Task: estimate the PBEsol result for Ba2In2O5 (P4/mmm).
Answer: C33 130.0 GPa, C44 36.68 GPa and ν_VRH 0.383